Compound & System & Theory & C$_{Q}$(¹¹B) [MHz] & Voronoi spin population of the atom [electrons] \\
\hline
c-BN & complex of a B vacancy and substitutional C on the B site, charge 0, spin 1, about Cs symmetry, nucleus: B with 4 N at 1.52 to 1.59 Å, 1.52 Å from the atom with the most spin, mean of 2 alike & r2SCAN on HSE06 geometries & -0.49 & -0.004 \\